formula; system; theory; remark; reaction energy (from the separated reactants to the adsorbed products) [eV]
aminated monoclinic HfO2(001), with 3.8 bridging NH2 and 3.8 bridging OH per nm²; reaction Mo(CO)6 → MoC6O6* (in which its C bonds to the surface's O), 1.06 nm² cell; ωB97M-V//r²SCAN+rVV10; "not checked against measurements; the slab has a lower form"; -0.24